Calculated properties

crystal, symmetry, system, theory, EA [eV]
(001)-oriented Ba2P6O17 surface, No. 4, "top layer a half layer of O, then O, a half layer of P, O, O, a half layer of O and O, from the bulk band edges", r2SCAN, 2.40
CaZn3(CO3)4, R32, "(01-12) surface, ending in O over O, ZnC, O and O, from the bulk band edges", r2SCAN, 2.27
AuV2S4, Imm2, "(031) surface, ending in S over S and V, from the bulk band edges", r2SCAN, 5.55
(0001)-oriented Bi6GeTe10 surface, No. 166, "top layer Te, then Bi, Te, Bi, Te, Te, Bi, Te and Ge, from the bulk band edges", r2SCAN+rVV10, 4.37